Within r2SCAN, a free-standing 0.65 nm thick (11-20) film of MoP (space group P-6m2) (4 atomic layers, with 5.6 F atoms/nm² adsorbed in an ordered layer on the top face, 300 K, current along [1-100]) (remark: not checked against measurements; very sensitive to the Fermi level) is found to have a ballistic conductance per unit width of 1.16 G₀/nm, a Sharvin conductance per unit cross section G_Sh/A of 0.139 ×10¹⁵ S/m², an area-normalized ballistic conductance relative to bulk of 0.235, a (σ/τ)/(σ/τ)_bulk at equal constant τ of 0.0554 and a ballistic conductance relative to the clean film along the same crystal direction of 0.454.

A freestanding 1.11 nm (001) film of Al-Hf compound Al3Hf (space group I4/mmm) (D0_22, 5-layer slab with Al termination on both sides, T = 300 K, transport along [010]) was studied in r2SCAN (remark: not checked against measurements), where its ballistic conductance per unit width at E − E_F = -0.2 eV equals 6.27 G₀/nm, its ballistic conductance per unit width at E − E_F = -0.1 eV equals 6.30 G₀/nm, its ballistic conductance per unit width at E − E_F = +0.1 eV equals 6.75 G₀/nm and its ballistic conductance per unit width at E − E_F = +0.2 eV equals 6.11 G₀/nm.

A freestanding 1.75 nm (100) film of cobalt silicide CoSi (space group P213) (32 at. layers, each face Co/Si-term. and cut 0.87 Å above next Co/Si layer, ordered F(ads) on top face, 5.2 at./nm², T = 300 K, I ∥ lower-conductance in-plane <100>) was studied in RPBE on rescaled r2SCAN geometries (remark: not checked against measurements; functionals differ widely on its moments), where its ballistic conductance per unit width equals 3.69 G₀/nm, its Sharvin conductance per unit cross section G_Sh/A equals 0.161 ×10¹⁵ S/m², its area-normalized ballistic conductance relative to bulk equals 2.13, its (σ/τ)/(σ/τ)_bulk at equal constant τ equals 1.59, its percentage of ballistic conductance carried by majority-spin electrons equals 54 % and its ballistic conductance relative to the clean film along the same crystal direction equals 0.892.

Within RPBE on rescaled r2SCAN geometries, a free-standing 2.97 nm thick (111) film of TaC (space group Fm-3m) (23 atomic layers, both faces Ta-terminated, 300 K, current along [10-1]) (remark: not checked against measurements) is found to have a ballistic conductance per unit width at E − E_F = -0.2 eV of 23.8 G₀/nm, a ballistic conductance per unit width at E − E_F = -0.1 eV of 23.3 G₀/nm, a ballistic conductance per unit width at E − E_F = +0.1 eV of 21.3 G₀/nm and a ballistic conductance per unit width at E − E_F = +0.2 eV of 24.3 G₀/nm.

A free-standing 0.5 nm thick (100) film of AuAl2 (space group Fm-3m) (3 atomic layers, both faces Al-terminated, 300 K, current along [001]) was studied in RPBE on rescaled r2SCAN geometries (remark: not checked against measurements), where its ballistic conductance per unit width at E − E_F = -0.2 eV equals 5.40 G₀/nm, its ballistic conductance per unit width at E − E_F = -0.1 eV equals 5.97 G₀/nm, its ballistic conductance per unit width at E − E_F = +0.1 eV equals 6.90 G₀/nm and its ballistic conductance per unit width at E − E_F = +0.2 eV equals 6.86 G₀/nm.

A freestanding 1.19 nm (110) film of Sc-Al compound ScAl (space group Pm-3m) (5-atomic-layer film with current flowing along [001] at 300 K) was studied in r2SCAN (remark: not checked against measurements), where its ballistic conductance per unit width at E − E_F = -0.2 eV equals 4.95 G₀/nm, its ballistic conductance per unit width at E − E_F = -0.1 eV equals 5.41 G₀/nm, its ballistic conductance per unit width at E − E_F = +0.1 eV equals 6.80 G₀/nm and its ballistic conductance per unit width at E − E_F = +0.2 eV equals 7.08 G₀/nm.